rSCAN gives Pt4S3Se3Te2 (Pm) (+4.5% uniaxial strain along [100]) (remark: doubtful: it includes the strain energy of another functional's geometry) an energy difference ΔE with respect to the unstrained lattice of -13.42 meV atom⁻¹.
PET-OMAD-S (machine-learned potential) gives KLaAsCl (R3m, no. 160) a formation energy from the elements of -1.5 eV per atom.